DFT results

Calculations on ordered Ga<sub>0.5</sub>Al<sub>0.5</sub>P (Pmn2<sub>1</sub>) (-3% (001) biaxial strain) with PBE yield a volume of 20.4 Å³/atom.

With PBE, we obtain for ordered SnSe<sub>0.5</sub>Te<sub>0.5</sub> (R-3m) a volume of 30.1 Å³/atom.

Calculations on AlB<sub>7</sub>N<sub>8</sub> (Imm2) with PET-OMat-S+D3(BJ) (machine-learned potential) yield a volume of 9.3 Å³/atom.

With MACE-MPA-0 (machine-learned potential), we obtain for CrCuSeTe (P3m1) (+1.6% uniaxial strain along [0001]) a volume of 20.0 Å³/atom.